DFT results

Within r²SCAN+rVV10, the reaction HfCp2Me2 → Hf(C5H5)2Me* + Me* (opening one of the surface's Si-Si bonds; HfCp2Me2 = bis(cyclopentadienyl)dimethylhafnium) on Si(100)-(2×1), with one H on each dimer atom (1.18 nm² cell) is found to have a d(Hf–Si) of the new bond in the product of 2.87 Å and a d(C–Si) of the new bond in the product of 1.87 Å.